First-principles data

| Crystal | Symmetry | Functional | Crystal binding energy relative to isolated atoms [eV/atom] |
|---|---|---|---|
| Cu2GaISe2 | Cmc21, No. 36 | r²SCAN+rVV10 | 3.41 |